1. (110)-oriented ZnAuPdSc surface (F-43m, cubic), 13.5 Å slab: PET-OMAD-S (machine-learned potential) surface formation energy 1.19 J/m²
2. Ag2SiS3 (Cc, monoclinic), Pt_Ag defect (site 1 of 2), site fraction 1/12: r²SCAN calculated E_LUMO − E_HOMO 0.580 eV
3. Zn6HgTe7 (P1, triclinic), neutral V_Te defect (site 5 of 7), relative to the pure elements, supercell of 28 atoms: HSE06 energy of formation 3.31 eV
4. (100)-oriented Pd8SbSe2 surface (C2/m, monoclinic), 7.0 Å slab: HSE06 DOS within ~0.2 eV of EF 0.263 states/eV per atom
5. (11-20)-oriented InZnMoF6 surface (P312, trigonal), 8.2 Å slab: r2SCAN+rVV10 ionization potential 5.00 eV
6. Al2Pt7CaBa2 (R-3m, rhombohedral), neutral V_Al defect, relative to the pure elements, supercell of 48 atoms: r²SCAN (remark: doubtful) energy of formation 2.62 eV
7. HgCd5Mg2Te8 (Cm, monoclinic), neutral Hg_Te defect (site 1 of 6), 32-atom simulation cell: TASK (remark: doubtful: the k-points may have missed a band edge, or a crossing of bands) calculated largest spacing between adjacent energy levels near the Fermi level 0.420 eV, calculated E_LUMO − E_HOMO 0.420 eV
8. InLa4Cl5 (P-1, triclinic), neutral V_La defect (next to 4 Cl and 2 In), relative to the pure elements, supercell of 30 atoms: r²SCAN energy of formation 1.29 eV